DFT results

- SrSe₄Br₆ (P-1): r2SCAN+rVV10 principal component of the electric field gradient at the strontium site -5.88 ×10²¹ V/m², Sr quadrupolar asymmetry parameter ηQ 0.48, magnitude of CQ(Sr) 43.3 MHz, frequency of the uppermost Sr NQR line 7.09 MHz
- CsSb(PO₄)₂ (P-3): DFT-r2SCAN principal component of the electric field gradient at the cesium site 6.69 ×10²¹ V/m², Cs quadrupolar asymmetry parameter ηQ 0.00, magnitude of CQ(Cs) 0.555 MHz, frequency of the uppermost Cs NQR line 0.119 MHz, principal component of the electric field gradient at the antimony site -0.28 ×10²¹ V/m², Sb quadrupolar asymmetry parameter ηQ 0.00
- LaAu₂Sb (Pmmn): DFT-r2SCAN principal component of the electric field gradient at the lanthanum site 1.64 ×10²¹ V/m², La quadrupolar asymmetry parameter ηQ 0.74, magnitude of CQ(La) 8.17 MHz, frequency of the uppermost La NQR line 1.65 MHz, principal component of the electric field gradient at the antimony site 13.0 ×10²¹ V/m², Sb quadrupolar asymmetry parameter ηQ 0.38
- CrFe14Ge (Cmmm): DFT-r2SCAN principal component of the electric field gradient at the chromium site -1.27 ×10²¹ V/m², Cr quadrupolar asymmetry parameter ηQ 0.22, magnitude of CQ(Cr) 4.59 MHz, frequency of the uppermost Cr NQR line 2.32 MHz, principal component of the electric field gradient at the germanium site 1.25 ×10²¹ V/m², Ge quadrupolar asymmetry parameter ηQ 0.46
- NaPbRhF₆ (P4₂nm): DFT-r2SCAN principal component of the electric field gradient at the sodium site 0.40 ×10²¹ V/m², Na quadrupolar asymmetry parameter ηQ 0.54, magnitude of CQ(Na) 1.01 MHz, frequency of the uppermost Na NQR line 0.530 MHz, principal component of the electric field gradient at the lead site 8.30 ×10²¹ V/m², Pb quadrupolar asymmetry parameter ηQ 0.18
- YNiCu (Pmma): DFT-r2SCAN principal component of the electric field gradient at the copper site 4.82 ×10²¹ V/m², Cu quadrupolar asymmetry parameter ηQ 0.66, magnitude of CQ(Cu) 25.7 MHz, frequency of the uppermost Cu NQR line 13.7 MHz
- La₅PtAg₂ (Pbam): DFT-r2SCAN principal component of the electric field gradient at the silver site 8.55 ×10²¹ V/m², Ag quadrupolar asymmetry parameter ηQ 0.34
- LiH2As3O9 (P21/c): DFT-r2SCAN principal component of the electric field gradient at the lithium site -0.101 ×10²¹ V/m², Li quadrupolar asymmetry parameter ηQ 0.48, magnitude of CQ(Li) 0.098 MHz, frequency of the uppermost Li NQR line 0.051 MHz
- Y₃ScAg₂ (P4/mmm): DFT-r2SCAN principal component of the electric field gradient at the scandium site -0.25 ×10²¹ V/m², Sc quadrupolar asymmetry parameter ηQ 0.00, magnitude of CQ(Sc) 1.32 MHz, frequency of the uppermost Sc NQR line 0.284 MHz, principal component of the electric field gradient at the silver site -1.89 ×10²¹ V/m², Ag quadrupolar asymmetry parameter ηQ 0.00
- hannayite ((NH₄)₂Mg₃(HPO₄)₄·8H₂O): r2SCAN+rVV10 principal component of the electric field gradient at the nitrogen site 0.36 ×10²¹ V/m², N quadrupolar asymmetry parameter ηQ 0.29, magnitude of CQ(N) 0.176 MHz, frequency of the uppermost N NQR line 0.145 MHz
- RbRh(SO₄)₂ (C2/m): DFT-r2SCAN principal component of the electric field gradient at the sulfur site -2.58 ×10²¹ V/m², S quadrupolar asymmetry parameter ηQ 0.25, magnitude of CQ(S) 4.33 MHz, frequency of the uppermost S NQR line 2.19 MHz
- RbNaMoS₄ (P2₁/m): r2SCAN+rVV10 principal component of the electric field gradient at the rubidium site -1.90 ×10²¹ V/m², Rb quadrupolar asymmetry parameter ηQ 0.72, magnitude of CQ(Rb) 6.13 MHz, frequency of the uppermost Rb NQR line 3.32 MHz, principal component of the electric field gradient at the sodium site 0.50 ×10²¹ V/m², Na quadrupolar asymmetry parameter ηQ 0.46
- C₉H₇AgBF₄N₇ (P2₁/m): r2SCAN+rVV10 principal component of the electric field gradient at the silver site -14.7 ×10²¹ V/m², Ag quadrupolar asymmetry parameter ηQ 0.95, principal component of the electric field gradient at the boron site -0.109 ×10²¹ V/m², B quadrupolar asymmetry parameter ηQ 0.08, magnitude of CQ(B) 0.107 MHz, frequency of the uppermost B NQR line 0.054 MHz
- CaLaPdGe₂ (C2/m): DFT-r2SCAN principal component of the electric field gradient at the calcium site 0.29 ×10²¹ V/m², Ca quadrupolar asymmetry parameter ηQ 0.75, magnitude of CQ(Ca) 0.286 MHz, frequency of the uppermost Ca NQR line 0.058 MHz, principal component of the electric field gradient at the lanthanum site -3.90 ×10²¹ V/m², La quadrupolar asymmetry parameter ηQ 0.57
- Rb7AuO2I2 (Imm2): r2SCAN+rVV10 principal component of the electric field gradient at the oxygen site 1.55 ×10²¹ V/m², O quadrupolar asymmetry parameter ηQ 0.45, magnitude of CQ(O) 0.962 MHz, frequency of the uppermost O NQR line 0.278 MHz, principal component of the electric field gradient at the iodine site -3.81 ×10²¹ V/m², I quadrupolar asymmetry parameter ηQ 0.77
- Y₃MgRhPt₂Zn₂ (Amm2): DFT-r2SCAN principal component of the electric field gradient at the zinc site 2.81 ×10²¹ V/m², Zn quadrupolar asymmetry parameter ηQ 0.01, magnitude of CQ(Zn) 8.29 MHz, frequency of the uppermost Zn NQR line 2.49 MHz